Simulation summary

rhombohedral LiNO3 (R-3c, #167) | r2SCAN | cohesive energy (E_c): 4.01 eV atom⁻¹